Simulation summary

InSiTe2S (space group C2), at 1 GPa | rVV10 | lowest Γ-point phonon frequency excluding acoustic modes (imaginary reported as negative) 29.17 cm⁻¹
Y5Ge2O12 (space group C2/m) | WC | DOS near E_F (about ±0.4 eV) 0.646 states/eV per atom
ZnLi3 (space group Pm-3m) | MS2 | enthalpy of formation -0.04 eV per atom
ZnSiN2 (space group I-42d) | PBEsol+U | lowest Γ-point phonon frequency excluding acoustic modes (imaginary reported as negative) 185.1 cm⁻¹ | mean electronic dielectric constant ε_∞ 5.057 | static refractive index n(0) averaged over directions 2.249 | n_e − n_o -0.016; vs experiment: ZnSiN2 (Pna21): refractive index 2.205 (film, at 676.4 nm, along c, TE max guided mode, assumed to be n_z)
RuTa5 (space group Cmmm) | r²SCAN+SOC | enthalpy of formation -0.20 eV per atom
NiPt (space group R-3m) | EAM (force field) (remark: without LO-TO splitting) | highest optical phonon frequency at Γ 255 cm⁻¹
TaAg3Se2Te2 (space group Cmm2) | GGA-PBEsol | enthalpy of formation -0.28 eV per atom
Sr2SiAl7 (space group P-4m2) | mBEEF | DOS near E_F (about ±0.2 eV) 0.255 states/eV per atom
Rb3KCl4F4 (space group Amm2) | MACE-MPA-0 (machine-learned potential) (remark: without LO-TO splitting) | highest optical phonon frequency at Γ 387 cm⁻¹
alpha-PtTi | SCAN+rVV10 | DOS near E_F (about ±0.2 eV) 0.784 states/eV per atom | average band velocity magnitude at E_F 3.826 10⁵ m/s
ordered Sn0.5Ge0.5As (space group I-42d) | GGA-PBEsol (remark: doubtful: the cell is unstable against strain in DFT) | C11 101.0 GPa | C12 66.36 GPa | C13 33.64 GPa | C33 26.80 GPa | C44 11.60 GPa
TiSSe (space group Pnma) | r2SCAN meta-GGA (remark: without LO-TO splitting) | highest optical phonon frequency at Γ 384 cm⁻¹
ScAuAg (space group I4mm), +2% uniaxial strain along [110] | r²SCAN+SOC | DOS near E_F (about ±0.2 eV) 0.357 states/eV per atom | average band velocity magnitude at E_F 5.585 10⁵ m/s | E_strain 4.022 meV/atom | uniaxial tensile stress (negative in compression) 3.485 GPa
FeVP (space group P6_3/mmc) | GGA-PBEsol | enthalpy of formation -0.59 eV per atom
HgCaSe2 (space group R-3m) | SevenNet-l3i5 (machine-learned potential) (remark: doubtful: the cell is unstable against strain in DFT) | C11 60.77 GPa | C12 64.52 GPa | C13 41.33 GPa | C33 76.71 GPa | C44 -10.25 GPa
ordered Sn0.3Si0.7 (space group Imm2) | PET-MAD-S 1.6 (machine-learned potential) | lowest Γ-point phonon frequency excluding acoustic modes (imaginary reported as negative) 50.58 cm⁻¹
CaMgLa2 (space group Fm-3m) | optB88-vdW (remark: without LO-TO splitting) | highest optical phonon frequency at Γ 177 cm⁻¹
BaAuIn (space group P-6m2) | r2SCAN meta-GGA | enthalpy of formation -0.70 eV per atom
Ba2SeH2 (space group I4/mmm), +0.5% biaxial strain in the (100) plane | GGA-PBEsol | lowest Γ-point phonon frequency excluding acoustic modes (imaginary reported as negative) 72.12 cm⁻¹
half-Heusler YNiBi (space group F-43m), at 2 GPa | HSE06 hybrid DFT (remark: doubtful: the run may have ended in a false, metastable or unconverged electronic or spin state) | computed E_g (direct) 1.419 eV
InSc2Y3N6 (space group C2/m) | r2SCAN meta-GGA | enthalpy of formation -1.64 eV per atom
SnPb3S4 (space group C2/m) | r2SCAN meta-GGA | enthalpy of formation -0.62 eV per atom
NiVBaP2 (space group I-4m2), ε_biax = +0.8% in the (110) plane | r2SCAN meta-GGA | magnetization M 0.21 μB per atom
HgAg2Br2I2 (space group P1), ε_biax = +0.75% in the (010) plane | GGA-PBEsol | E_strain 0.190 meV/atom | mean biaxial stress (tension positive) 0.120 GPa